DFT results

elementary step W(CH3)4* + * → W(CH3)3* + CH3* on W(110); harmonic transition-state theory on rev-vdW-DF2 (remark: this method missed its lab check on barriers); log10 of the forward rate coefficient in s⁻¹ at 200 °C: 12.5; log10 of the forward rate coefficient in s⁻¹ at 300 °C: 12.6; log10 of the forward rate coefficient in s⁻¹ at 400 °C: 12.7; log10(k_rev/s⁻¹) at 300 °C, per site at unit coverages: 6.4
clean Cu(111) surface, O atom (bonded to 3 Cu of the surface) of adsorbed atomic O, θ = 1.14 nm⁻²; RPBE ΔSCF on r2SCAN+rVV10 geometries; BE(O 1s) relative to the Fermi edge with single-line experimental calibration: 528.82 eV
amorphous Ga-Zn mixed oxide with a molar Ga-to-Zn ratio of 1:1, Ga atom (bonded to 4 O; 3.80 Å from the defect) at interstitial H (charge +1; as a hydroxyl; nearest metals Ga at 2.4 Å, Ga at 2.4 Å, Ga at 2.9 Å, Ga at 3.1 Å and Ga at 3.7 Å); LAK on r2SCAN geometries (remark: such values missed their lab check; a learned potential made the glass); ⁷¹Ga quadrupole coupling constant (C_Q): 11.9 MHz
reaction MoHF5(g) + e⁻ → MoF5⁺(g) + H⁻(g) + e⁻; PBE0-D3(BJ)//ωB97X-D3(BJ) (remark: not checked against measurements); thermodynamic threshold (T = 0 K): 10.56 eV
isolated neutral Br–Kr diatomic system, most stable electronic state found, E = 0 for the dissociated atoms; scalar-relativistic Hartree-Fock (remark: not checked against measurements); interatomic potential energy U(r) at r = 1.3 Å: 56.17 eV; interatomic potential energy U(r) at r = 1.4 Å: 39.24 eV; interatomic potential energy U(r) at r = 1.5 Å: 27.96 eV; interatomic potential energy U(r) at r = 1.6 Å: 20.50 eV; interatomic potential energy U(r) at r = 1.8 Å: 11.11 eV; interatomic potential energy U(r) at r = 2 Å: 5.923 eV
the aqueous oxidation of the Si-Si bond of Si(SiH3)(SnH3)(OH)-SiH3 (a cluster model of SiGeSn) by H2O2, 3 further explicit waters, etchant at 1 mol/L, one-step oxidation; LC-ωPBE-D3(BJ)/SMD//B3LYP-D4 (remark: this method missed its lab check; the change with temperature is unreliable; a lower path may exist); log10 of the pseudo-first-order Eyring rate constant per bond in s⁻¹ at 80 °C and 1 mol/L etchant: -13.6
layered hexagonal (held flat) AlN with Sc on 33.3% of the cation sites, clamped to the wurtzite phase's (0001) plane at -2% biaxial strain, one quasi-random Al32Sc16N48 cell; r2SCAN+rVV10; cell volume normalised by the number of cation sites: 20.28 Å3; c/a ratio: 1.434; mean biaxial stress (tension positive): -39.8 GPa
clean Si(001)-2×1, band of the scissor of PH2 bonded to Si (one mode per cell) at the reacting site after the step PH3(g) → PH2* + H* (at the two atoms of one dimer (bare Si and bare C)), 2.4 nm² cell; rev-vdW-DF2 (remark: not checked against measurements; the product may have lower forms); absolute IR intensity A per cell (E-field perpendicular to the surface): 2.0 km/mol
amorphous InGaZnO4 generated with a cooling rate of 3 K/ps, Ga atom (bonded to 4 O at 1.81 to 1.85 Å), quenched sample no. 1, free of defects; r2SCAN with semicore states (remark: such values missed their lab check; a learned potential made the glass); ⁷¹Ga quadrupole coupling constant (C_Q): -10.4 MHz
amorphous Al2O3 with 7.2 OH/nm², dicarbonyl(methylcyclopentadienyl)(nitrosyl)molybdenum adsorbed on a full inhibitor layer of bis(dimethylamino)dimethylsilane (bound by SiMe2(NMe2)2 + H* → SiC4H12N* + C2H7N; 1.8 per nm²), less one molecule per cell,, simulation cell cross-section 1.11 nm²; transition-state theory on r2SCAN+rVV10 (remark: not checked against measurements; one patch of a glass that a learned potential made; the slab has a lower form; with estimated vibrations); Arrhenius activation energy Ea,des for desorption of the intact molecule, T = 250 °C: 1.03 eV; log10 of the desorption prefactor of the molecularly adsorbed species in s⁻¹ at 250 °C: 19.2; common logarithm of k_des in s⁻¹ for the molecularly adsorbed species leaving intact at 150 °C: 7.0; common logarithm of k_des in s⁻¹ for the molecularly adsorbed species leaving intact at 250 °C: 9.3; common logarithm of k_des in s⁻¹ for the molecularly adsorbed species leaving intact at 350 °C: 10.9
Al-decorated Σ5 (210)[001] symmetric tilt GB in face-centred cubic Ir, substitutional at Ir site, 3.03 solute atoms/nm²; r2SCAN + Landauer transport (remark: this method missed its lab check on pure metals' clean boundaries; may not be converged); added area-specific resistance vs. the undoped boundary: 0.332 fΩ m²; AR: 0.788 fΩ m²; mean electron reflectivity: 61.7 %; Landauer conductance per unit cross-sectional area: 0.7836 ×10¹⁵ S/m²
Al3Y intermetallic in P63/mmc, Y interstitial (Y_i); r2SCAN + dilute-defect thermodynamics (remark: not checked against measurements; a host atom left its site as it relaxed); effective energy of formation of the defect at low temperature, stoichiometric crystal: 5.47 eV
HF-induced splitting of Si(OSiH3)2(OH)-OH (SiO2 model cluster) at its Si–O bond under aqueous conditions, 3 added explicit waters, c(etchant) = 1 mol/L, associative path instead of the lowest path located; r2SCAN-D4/SMD//B3LYP-D4 (remark: this method missed its lab check); overall free-energy barrier ΔG‡ (25 °C, largest climb from the reactants or any earlier minimum): 56.4 kJ mol⁻¹
wurtzite AlN carrying Hf on the cation sublattice at 8.33% site occupancy and C on the anion sublattice at 8.33% site occupancy, zero external stress, random alloy modelled by one Al44Hf4C4N44 SQS; r2SCAN+rVV10; average Bader charge per Al atom: 2.49 e; average Bader charge per Hf atom: 2.34 e; average Bader charge per N atom: -2.44 e; average Bader charge per C atom: -2.94 e
wurtzite Al0.67Sc0.33N(0001) capacitor with short-circuited Pt(001) electrodes, 8 cation planes thick, ordered alloy with zigzag chains of the rarer cation, fcc Pt strained to fit the film, abrupt single-domain model, at the interface that the polarization points toward; r2SCAN+rVV10 (remark: not checked against measurements; the electrode is strained by up to 5.8%); film–electrode spacing, measured from the outermost cations to the first electrode plane: 2.18 Å; buckling of the interfacial electrode plane: 0.62 Å; Bader charge per unit area of the electrode half nearer the interface: -5.55 e/nm²; average atoms-in-molecules (AIM) charge q(N) of the film's outermost nitrogen: -2.13 e; largest outward offset of the film's N from its terminal cation layer: -0.25 Å
CH3CH2NHCH3 adsorbed on Ru(0001); detailed balance with unit sticking on rev-vdW-DF2 (remark: this method missed its lab check on binding energies); log10 k_des(200 °C) in s⁻¹: 3.0; log10 k_des(300 °C) in s⁻¹: 5.4; log10 k_des(400 °C) in s⁻¹: 7.2
GaN(10-10) with NH2 on every surface Ga and H on every surface N, one per atom, reaction N-GaMe2* + NH3 → N-GaMe(NH2)* + CH4 (co-reactant's ligand exchange; following N-H* + GaMe3 → N-GaMe2* + CH4; the grafted Ga is bonded to one N and one NH2 of the surface), periodic surface cell, 0.99 nm²; transition-state theory on r2SCAN+rVV10 (remark: this method missed its lab check on barriers); log10 k_ads→TS (k in s⁻¹) at 300 °C: -3.5; log10 k_ads→TS (k in s⁻¹) at 400 °C: -1.0
amorphous SiO2 with 4.1 OH per nm², reaction O-H* + Ru(dmpd)2 → O-Ru(dmpd)* + Hdmpd (Ru(dmpd)2 = bis(2,4-dimethylpentadienyl)ruthenium) at a full inhibitor layer of (dimethylamino)trimethylsilane (bound by SiMe3(NMe2) + H* → SiC3H9* + C2H7N; 2.8 per nm²), 1.45 nm² cell, gas at 10 Pa; transition-state theory on r2SCAN+rVV10 (remark: not checked against measurements; from a constrained structure, not a true saddle; one patch of a glass that a learned potential made; the slab has a lower form; with estimated vibrations); activation energy for reaction out of the adsorbed state from the Arrhenius equation at 250 °C: 3.20 eV; log10 of the attempt frequency for reaction from the adsorbed state in s⁻¹ at 250 °C: 13.5; log10 of the forward rate constant from the adsorbed state (s⁻¹) at 250 °C: -17.3; log10 of the probability of reaction per gas-surface collision at 250 °C: -31.6
bare Mo(110) surface, ordered monolayer of the phosphonic acid C6H7O3P (R-PO(OH)2 → RPO3H* + ½ H2, R = phenyl), coverage 3.58 molecules nm⁻², 1 per surface cell; rev-vdW-DF2 (remark: this kind of calculation missed its lab check; such tilts were far too large); θ_tilt of the chains (vs surface normal): 41 deg
the gas-phase ion-pair formation e⁻ + GeH2(iPr) → GeH(iPr)⁺ + H⁻ + e⁻; B2GP-PLYP-D3(BJ)//ωB97X-D3(BJ) (remark: not checked against measurements); thermodynamic threshold (T = 0 K): 9.74 eV
the reaction HF* + O* → OH* + F* on Rh(111); RPBE//rev-vdW-DF2 (remark: not checked against measurements); ΔrE for separately adsorbed species: 0.43 eV
zircon-type HfSiO4, Si-site P (P_Si), D2d configuration, defect charge +1; RPBE at r2SCAN's lattice; mean P–O distance (defect P to 4 O neighbours): 1.550 Å
a-In-Ga-Zn-O (In:Ga:Zn = 1:1:2) containing an H_i defect, sample-averaged, Fermi level at the conduction band minimum (n-type limit), ½H2 reference; HSE06 hybrid DFT (remark: a learned potential made the glass; the activation energy is too high, to judge by measurements); E_form,min + E_mig (long-range), charge +1: 0.28 eV
lone Ru adatom on an octahedrally coordinated (1T) HfS2 monolayer, before reaction with the surface; r2SCAN+rVV10 (remark: this method missed its lab check); adatom binding energy Eb, free-atom reference (positive = bound): 4.53 eV